DFT results

B₅P₃As₂ (C2, no. 5) was studied in GGA-PBEsol, where its harmonic average of the effective mass of holes over crystal directions equals 0.266 m_0.

Within TASK, Al3B2Sb5 (I-4m2) is found to have a harmonic average of the effective mass of holes over crystal directions of 0.202 m_0.

Within DFT-LDA, beta-silicon nitride (-2.4% uniaxial strain along [0001]) is found to have a harmonic average of the effective mass of holes over crystal directions of 1.047 m_0.

Y₃ScO₆ (R3, no. 146) (+0.8% uniaxial strain along [0001]) was studied in AK13 (remark: doubtful), where its harmonic average of the effective mass of holes over crystal directions equals 2.765 m_0.